First-principles data

Q: What does LC-ωPBE-D3(BJ)/SMD//B3LYP-D4 give for the NH3-assisted Si(NH2)2(OH)-N(SiH3)2 + H2O reaction (aqueous Si–N cleavage, silicon nitride cluster model) (explicit solvation by 3 further H2O, 1 mol dm⁻³ etchant, associative mechanism as an alternative to the lowest route found) (remark: this method missed its lab check; ωB97M-V's Si-N barriers are far below those from measured etch rates)?
A: The activation free energy at 25 °C (largest rise from the reactants or any earlier minimum) is 96.6 kJ/mol.

Task: estimate the ωB97M-V/C-PCM//B3LYP-D4 with no outer waters and a literature proton hydration energy result for the aqueous protolytic equilibrium [Cr(C6H5O2)(H2O)4]²⁺ ⇄ [Cr(C6H4O2)(H2O)4]⁺ + H⁺ (ligand, in any protonation state: catecholate) (remark: the same calculation in ωB97M-V/SMD missed its lab check).
Answer: −log K_a at 25 °C -10.9

Task: estimate the optB88-vdW//rev-vdW-DF2 result for CHOH adsorbed on Ru(0001) precovered with trimethylenemethane at 2.9 per nm² (1.02 nm² cell, tmm: trimethylenemethane) (remark: the same calculation in rev-vdW-DF2 missed its lab check on clean surfaces; an adsorbed state may be short-lived).
Answer: ΔE_f (vs. CH4(g), H2O(g), H2(g)) 1.80 eV and ΔE_ads relative to the clean surface (positive = weaker adsorption) 0.63 eV

Q: What does LAK with a full core hole on r2SCAN geometries give for an O atom (neighbours Zn at 1.92 Å (which has 3 O), Zn at 1.96 Å (4 O), Zn at 2.03 Å (4 O), Zn at 2.06 Å (5 O); 2.75 Å from the defect) at an O vacancy (charge +2; the missing O was bonded to 1 In and 3 Zn; nearest metals In at 2.3 Å, Zn at 2.4 Å, Zn at 2.5 Å, Zn at 2.7 Å and Zn at 3.3 Å) in amorphous InZnO_x (In/Zn = 1/2) (remark: such values missed their lab check; a learned potential made the glass)?
A: The O K-edge XAS onset shift vs. the same atom in the defect-free structure is -0.26 eV and the shift in the center of gravity of the O K-edge absorption relative to the same atom without the defect is -0.15 eV.